| Crystal | Symmetry | Functional | Result |
|---|---|---|---|
| V2HgCeO8 | I-4m2, tetragonal | r²SCAN | energy above hull 2 meV/atom; cohesive energy 5.51 eV/atom; density 5.75 g/cm³; formation energy with spin-orbit coupling -2.464 eV/atom |
| NaAlC2N4 | Pbcn, orthorhombic | r2SCAN shifted to the HSE06 gap | refractive index at 589 nm (along a) 2.33; refractive index at 589 nm (along b) 1.70; refractive index at 589 nm (along c) 1.66 |